{"formula": "CsK2TaO4 (cesium potassium tantalum oxide)", "sg": "I-42m", "xc": "DFT (r2SCAN)", "me* [m0]": 0.54}